LAK on r2SCAN geometries predicts that an O atom (neighbours Ga at 1.87 Å (which has 4 O), Ga at 1.89 Å (3 O), Ga at 1.93 Å (4 O); 2.81 Å from the defect) at an O vacancy (charge +1; the missing O was bonded to 2 Ga and 1 Zn; nearest metals Ga at 1.8 Å, Zn at 2.1 Å, Ga at 2.6 Å, Zn at 3.2 Å and Ga at 3.5 Å) in amorphous ternary oxide containing gallium and zinc in a mole ratio of 1 to 1 (remark: not checked against measurements; a learned potential made the glass; this form is never the stable one in HSE06) has an oxygen-17 isotropic hyperfine coupling (HFC) of -60.3 MHz, an oxygen-17 principal hyperfine parameter A of smallest magnitude of -51.8 MHz, a ¹⁷O hyperfine principal value (intermediate in magnitude) of -51.9 MHz and a ¹⁷O hyperfine coupling Azz (largest-magnitude principal value) of -77.2 MHz. HSE06 on r2SCAN geometries gives an O atom (neighbours Ga at 1.82 Å (which has 4 O), Zn at 2.01 Å (4 O), In at 2.06 Å (4 O); 2.95 Å from the defect) at an O vacancy (charge +1; the missing O was bonded to 3 In and 1 Ga; nearest metals In at 2.1 Å, In at 2.2 Å, In at 2.3 Å, Ga at 2.3 Å and Ga at 3.3 Å) in amorphous InGaZnO4 (remark: not checked against measurements; a learned potential made the glass; it may ionize in a larger cell; this form is never the stable one in HSE06) an oxygen-17 isotropic hyperfine coupling (HFC) of -34.1 MHz, an oxygen-17 principal hyperfine parameter A of smallest magnitude of -26.0 MHz, a ¹⁷O hyperfine principal value (intermediate in magnitude) of -26.1 MHz and a ¹⁷O hyperfine coupling Azz (largest-magnitude principal value) of -50.0 MHz. LAK on r2SCAN geometries gives an O atom (neighbours Ga at 1.86 Å (which has 4 O), Ga at 1.87 Å (3 O), Zn at 2.10 Å (5 O); 3.18 Å from the defect) at an O vacancy (charge +1; the missing O was bonded to 2 Ga and 1 Zn; nearest metals Ga at 1.7 Å, Zn at 2.6 Å, Zn at 3.1 Å, Ga at 3.2 Å and Zn at 3.5 Å) in amorphous mixed oxide of indium, gallium and zinc in the atomic proportions 1:3:6 (remark: not checked against measurements; a learned potential made the glass; this form is never the stable one in HSE06) an oxygen-17 isotropic hyperfine coupling (HFC) of -75.1 MHz, an oxygen-17 principal hyperfine parameter A of smallest magnitude of -66.1 MHz, a ¹⁷O hyperfine principal value (intermediate in magnitude) of -66.4 MHz and a ¹⁷O hyperfine coupling Azz (largest-magnitude principal value) of -92.8 MHz. r2SCAN predicts that an O atom (neighbours Ga at 1.83 Å (which has 3 O), In at 2.16 Å (5 O), In at 2.21 Å (6 O); 2.78 Å from the defect) at an O vacancy (charge +1; the missing O was bonded to 1 In, 1 Ga and 1 Zn; nearest metals Ga at 1.9 Å, In at 2.1 Å, Zn at 2.1 Å, Zn at 3.4 Å and Ga at 3.5 Å) in amorphous mixed oxide of indium, gallium and zinc in the atomic proportions 1:2:1 (remark: not checked against measurements; a learned potential made the glass; this form is never the stable one in HSE06) has an oxygen-17 isotropic hyperfine coupling (HFC) of -67.0 MHz, an oxygen-17 principal hyperfine parameter A of smallest magnitude of -48.0 MHz, a ¹⁷O hyperfine principal value (intermediate in magnitude) of -49.0 MHz and a ¹⁷O hyperfine coupling Azz (largest-magnitude principal value) of -104 MHz.